Simulation summary

Within r2SCAN meta-GGA, Hf8Ni9Sn8 (space group P-4m2) is found to have a ΔEf of -0.64 eV/atom.

KMgPO4·6H2O (space group Pmn21) was studied in r2SCAN meta-GGA, where its ΔEf equals -1.53 eV/atom. In the lab, KMgPO4·6H2O (Pmn21) shows a formation enthalpy of -3724.3 kJ/mol for KMgPO4(H2O)6 (298 K).